| compound | space group | functional | remark | result |
|---|---|---|---|---|
| CrV₂NbN₄ | C2/m, monoclinic | PBEsol+SOC | - | DOS near EF (about ±0.2 eV) 0.585 states/eV per atom; maximum local spin moment 2.090 Bohr magnetons; maximum magnitude of the site-projected orbital moment 0.026 Bohr magnetons |
| Mg4ZrNbFe2Rh8 | I4/mmm | r2SCAN | doubtful: it includes the strain energy of another functional's geometry | formation energy per atom -0.58 eV/atom |